Simulation summary

r²SCAN gives an In atom (bonded to 6 O at 2.14 to 2.34 Å) in a-InGaZnO₄ (low density, 5.53 g/cc) (pristine, quenched model 1) (remark: such values missed their lab check, which had only other elements; a learned potential made the glass) a quadrupole coupling C_Q of ¹¹⁵In of -155 MHz and a field-gradient asymmetry η of 0.56.